{"formula": "α-Al2O3(0001) (hydroxylated, bridging OH: 15.3 nm⁻²)", "case": "band of the bend of OH bonded to two Al (the 3rd highest in wavenumber of 3 such; 2 modes per cell) at the reacting site before the step Ru(dmbd)(CO)3 → Ru(dmbd)(CO)2* + CO (dmbd = 2,3-dimethylbutadiene), cell area 1.4 nm²", "xc": "DFT-PBEsol", "remark": "such values missed their lab check in r2SCAN+rVV10; less sure, as it couples to atoms that were held", "harmonic wavenumber (intensity-weighted mean) [cm-1]": 737}
{"formula": "reaction Ir(MeCp)(cod)* → Ir(MeCp)* + cod* on Ir(111) precovered with 5.6 NH per nm²", "case": "1.61 nm² cell, cod: 1,5-cyclooctadiene", "xc": "RPBE//rev-vdW-DF2", "remark": "the layer has a lower arrangement that the search missed; the search may have missed a lower arrangement of the layer; the path may rise further; only an estimate, as no saddle converged", "energy of the transition state relative to the gas-phase reactant [eV]": 2.88}